Task: estimate the r2SCAN+SOC result for InTa3(PO4)6 [Pc, No. 7].
Answer: spin-orbit-induced spin splitting in the valence band 1 meV, conduction-band spin splitting 21 meV and spin-splitting coefficient αCB 0.18 eV Å

Q: What does r2SCAN+SOC give for RbC2O2 [C2/m, No. 12]?
A: The spin-orbit-induced spin splitting in the valence band is 0.00 meV, the valence-band spin-splitting strength αv is 0.00 eV Å, the conduction-band spin splitting is 0.00 meV and the spin-splitting coefficient αCB is 0.00 eV Å.

Task: estimate the r2SCAN+SOC result for BiSbS3 [Pnma, No. 62].
Answer: spin-orbit-induced spin splitting in the valence band 0.00 meV, valence-band spin-splitting strength αv 0.00 eV Å, conduction-band spin splitting 0.00 meV and spin-splitting coefficient αCB 0.00 eV Å

Task: estimate the r2SCAN+SOC result for cubic YHO [F-43m, No. 216].
Answer: spin-orbit-induced spin splitting in the valence band 0.00 meV and conduction-band spin splitting 0.00 meV

Task: estimate the r2SCAN+SOC result for Rb2PbSeS [P21/m, No. 11].
Answer: spin-orbit-induced spin splitting in the valence band 0.00 meV, valence-band spin-splitting strength αv 0.00 eV Å, conduction-band spin splitting 0.00 meV and spin-splitting coefficient αCB 0.00 eV Å

Task: estimate the r2SCAN+SOC result for CsKPtH2 [R3m, No. 160].
Answer: spin-orbit-induced spin splitting in the valence band 230 meV and conduction-band spin splitting 28 meV

Task: estimate the r2SCAN+SOC result for LaYO2(O2) [Cm].
Answer: spin-orbit-induced spin splitting in the valence band 4 meV, valence-band spin-splitting strength αv 0.05 eV Å and conduction-band spin splitting 3 meV

Task: estimate the r2SCAN+SOC result for C26H6F4N4S4 [P-1, No. 2].
Answer: spin-orbit-induced spin splitting in the valence band 0.00 meV, valence-band spin-splitting strength αv 0.00 eV Å, conduction-band spin splitting 0.00 meV and spin-splitting coefficient αCB 0.00 eV Å